DFT results

According to GGA-PBEsol, Ti5Rh4Al [P4/mmm] (remark: without LO-TO splitting) has a highest phonon wavenumber at q = 0 (without LO–TO splitting) of 330 cm-1.

At the EAM (force field) level, monoclinic Co1 Cu5 [P2/m] (remark: without LO-TO splitting) shows a highest phonon wavenumber at q = 0 (without LO–TO splitting) of 286 cm-1.

At the PET-OMat-S (machine-learned potential) level, trigonal Mo3 Nb4 Ni2 [P-3m1] (remark: without LO-TO splitting) shows a highest phonon wavenumber at q = 0 (without LO–TO splitting) of 228 cm-1.

According to PET-OMat-S (machine-learned potential), orthorhombic Al5 Co1 Pd1 Sr1 [Imm2] (remark: without LO-TO splitting) has a highest phonon wavenumber at q = 0 (without LO–TO splitting) of 424 cm-1.